Ti2CoNiPt4Al4 [Cm]
functional: DFT (r2SCAN)
E_mix (ref. TiCoPt2Al2 and TiNiPt2Al2, both Amm2): -0.015 meV/atom